Computed values

unsupported 6-cation-layer Hf₀.₅Zr₀.₅O₂ (001) slab cleaved from the monoclinic P21/c phase, Hf and Zr alternating by plane, 2×1 in-plane cell, bare surfaces, substitutional Dy on Hf (2) and O vacancies (1) per 53 Å² cell, dopants in the outermost cation layer at the face with the lower undoped vacuum level
functional: r²SCAN+rVV10
remark: this method missed its lab check
Dy segregation energy from the middle of the slab, negative values favourable: -0.751 eV per Dy